First-principles data

Calculations on near-interface Si dangling bond (back bonds: 2 Si, 1 O) in Al2O3 on Si(001) (0.6 Å into the Si from interface 1, the upper (001) face of Si against Al2O3, total charge 0, reaction: Si• + H2S → Si-SH + H) with r²SCAN (remark: one path at one site in one model; the bonds that change differ from those named; the released atom ends up bonded, not free; only one step of a longer route, starting from an intermediate; not checked against measurements) yield an energy of the transition state relative to the neutral dangling bond alone and H2S in the gas of 0.97 eV and an energy of the final state relative to the neutral dangling bond alone and H2S in the gas of 0.72 eV.